Q: What does r²SCAN ΔSCF on HSE06 geometries give for a Si atom (bonded to 3 Si at 2.35 to 2.41 Å; 3.5 Å from the defect's centre; 8.4 Å into the Si from the interface) at a Si vacancy (charge -2; 6.7 Å into the Si from the interface) in a stack of SiO2 on Si(110) (remark: atoms' shifts narrowly missed their lab check; one small model of the interface; the frozen core made Si's shifts 12% too large in test molecules)?
A: The ΔE_B(Si 2p) relative to the same atom in the defect-free system is -0.98 eV.